{"formula": "triclinic Mg2Al4Ti2SO11", "sg": "P1", "case": "two solute atoms far from each other", "xc": "DFT-HSE06", "lattice constant a [Å]": 7.458, "lattice constant b [Å]": 7.588, "lattice constant c [Å]": 7.217, "shortest distance between the two S atoms [Å]": 4.578}
{"formula": "tetragonal lead titanium oxide", "sg": "P4mm", "case": "Ba_Ti, 1 of 8 replaced", "xc": "DFT-HSE06", "calculated widest gap near the Fermi level [eV]": 3.207, "calculated gap between filled and empty levels [eV]": 0.000}
{"formula": "B2 VRu", "sg": "Pm-3m", "case": "Ge_V, 25% Ge doping", "xc": "DFT-r2SCAN", "spin polarisation near the Fermi level [%]": 71.73, "net spin moment of the cell [μB]": 2.691, "largest spin moment on one atom [μB]": 1.079}
{"formula": "hexagonal SrCuAs (11-20) surface", "sg": "P-6m2", "case": "film thickness 4.2 Å", "xc": "vdW-DF2", "ionization energy [eV]": 3.5}